Simulation summary

When the complex formed by N at the O position and Zr at the Si position in quartz (silica) (P3221, No. 154) (charge +2, spin 1/2, about C1 symmetry, nucleus: O with 2 Si at 1.58 to 1.61 Å, 3.45 Å from the atom with the most spin) is calculated with r²SCAN on HSE06 geometries (remark: in a test radical the isotropic part was over 25% off the all-electron value), the isotropic ¹⁷O HFCC is -2.77 MHz and the anisotropic ¹⁷O hyperfine coupling constant b (A∥ = a + 2b) is -3.03 MHz.
When a single Sb adatom on clean tetragonal W2N(001) (β-Mo2N structure) is calculated with transition-state theory on rev-vdW-DF2 (remark: the same calculation in r2SCAN+rVV10 missed its lab check on barriers; the surface is metastable, as it has a lower form), the adatom hop rate per path along the easy diffusion direction at 25 °C is 2.3e-17 s⁻¹, the adatom hop rate per path along the easy diffusion direction at 100 °C is 1.7e-11 s⁻¹, the adatom hop rate per path along the easy diffusion direction at 250 °C is 8.7e-05 s⁻¹ and the adatom hop rate per path along the easy diffusion direction at 400 °C is 0.46 s⁻¹.
We ran HISS on interstitial H near the interface of amorphous ZrO2 on amorphous Al2O3 (0.3 Å into the amorphous Al2O3 from interface 2, bonded to 1 O at charge +1, bonded to 2 Zr at charge -1, Fermi level at the VBM of amorphous ZrO2, against H2 molecules) (remark: one site in one model; its depth differs with its charge; not checked against measurements) and found that its formation energy (q = +1) is -3.64 eV.
When H at an interstitial site in argutite (germanium dioxide) (charge +1) is calculated with r²SCAN, the minimum hydrogen–germanium separation r_min is 2.27 Å, the radial force constant of the shortest H–Ge pair is 3.1 eV/Å², the distance from H to each of its 5th through 6th closest O neighbors is 2.28 Å, the radial spring constant between hydrogen and the 5th to 6th closest oxygen atoms is -0.4 eV/Å², the distance from H to each of its 2nd to 3rd closest Ge neighbors is 2.40 Å and the H–Ge stretching force constant for the 2nd to 3rd nearest Ge atoms is 2.5 eV/Å².
When the band of the symmetric Si-Cl stretch of Cl bonded to Si (one mode per cell) at the reacting site after the step SiCl2(g) → SiCl2* (at neighbouring atoms of two dimers in one row (bare Ge and bare Ge)) on clean (2 × 1) Si(001) surface (2.4 nm² cell) is calculated with rev-vdW-DF2 (remark: the product may have lower forms), the harmonic wavenumber is 482 cm-1.
We ran PBEsol on HSE06 geometries on the complex formed by Li at the Ga position and H at an interstitial site in monoclinic gallium oxide (charge 0, spin 1/2, on the Ga site with 4 O at a mean 1.84 Å, about C1 symmetry, nucleus: Ga with 4 O at 1.82 to 1.86 Å, 3.3 Å from the atom with the most spin) and found that its e²qQ/h for ⁶⁹Ga is 16.8 MHz and its site spin magnetisation (Voronoi-cell integration) is -0.001 electrons.
When a Zr atom (in C9H24N3Zr; bonded to 3 N, and to 2 O of the surface) of the adsorbed product of the step O-H* + Zr(NEtMe)4 → O-Zr(NEtMe)3* + HNEtMe on non-crystalline Ta2O5 carrying 4.7 OH per nm² of surface (coverage 0.79 per nm²) is calculated with r²SCAN on r²SCAN+rVV10 geometries (remark: one small patch, and a learned potential made the glass; the surface is metastable, as it has a lower form; the product may have lower forms), the atoms-in-molecules (AIM) charge on Zr in the ground state is 2.42 e, the net Bader charge of the core-ionized zirconium atom, core-hole charge included is 2.35 e and the screening electrons gained by the adsorbate with the core hole (Bader count, which overstates charge transfer) is 0.23.
When Be and Ge co-doped wurtzite GaN (25% and 25% of cation sites, respectively) (stress-free, one quasi-random Ga24Be12Ge12N48 cell) is calculated with r²SCAN (remark: not checked against measurements), the thickness coupling coefficient kt² is 0.5 %.
When zinc sulfide (F-43m, No. 216) (in tension along [110], other stresses relaxed) is calculated with r²SCAN, the dilatation at 1% applied strain in tension is 0.4 %, the dilatation at 2.5% applied strain in tension is 1.0 %, the dilatation at 5% applied strain in tension is 1.8 %, the dilatation at 7.5% applied strain in tension is 2.6 %, the dilatation at 10% applied strain in tension is 3.2 % and the dilatation at 12.5% applied strain in tension is 3.8 %.
We ran HSE06 ΔSCF on r²SCAN+rVV10 geometries on a C atom (bonded to H, 2 C and Pt; one of 3 alike) of intact adsorbed Pt(MeCp)Me3 on bare α-Al2O3 (0001) substrate (coverage 0.73 per nm²) (remark: not checked against measurements) and found that its core-level C 1s binding-energy shift (relative to C bonded to H, 2 C and Pt in gaseous Pt(MeCp)Me3, a mean over 3 such atoms) is -0.01 eV.
We ran transition-state theory with Eckart tunneling on CCSD(T)//ωB97X-D3(BJ) on MoOCl4 + HBr → Mo(OH)BrCl4 (addition, gas phase) (remark: not checked against measurements; may be far slower at low pressure; its basis overbinds saddles with such heavy atoms, so the barrier is probably too low) and found that its log₁₀ of the second-order rate constant (cm³ molecule⁻¹ s⁻¹) in the infinite-pressure limit at 100 °C is -28.6, its log₁₀ of the second-order rate constant (cm³ molecule⁻¹ s⁻¹) in the infinite-pressure limit at 200 °C is -25.4, its log₁₀ of the second-order rate constant (cm³ molecule⁻¹ s⁻¹) in the infinite-pressure limit at 300 °C is -23.3 and its log₁₀ of the second-order rate constant (cm³ molecule⁻¹ s⁻¹) in the infinite-pressure limit at 400 °C is -21.8.
When the reaction Ir(C2H4)2(acac)* → Ir(C2H4)(acac)* + C2H4* on Ir(111) precovered with 5.6 CO per nm² (1.61 nm² cell, acac: acetylacetonate) is calculated with rev-vdW-DF2, the TS Ir···C distance (bond cleavage) is 2.36 Å, the TS imaginary mode frequency with a frozen slab (absolute value) is 141 cm-1, the net adsorbate charge at the transition state from Bader analysis is 0.31 e and the ΔZPE‡ (forward) is -0.03 eV.